Computed values

aqueous [VO(C6H4O2)(H2O)3], octahedral, doublet, ligand bound by 2 phenolic O; ligand, in any protonation state: catecholate
functional: B3LYP-D4/C-PCM with 12 explicit outer waters
mean bond length from V to the ligand's phenolic O: 1.962 Å
mean bond length from V to oxo: 1.604 Å
mean bond length from V to water: 2.180 Å
number of hydrogen bonds donated to the outer waters: 6
number of hydrogen bonds accepted from the outer waters: 5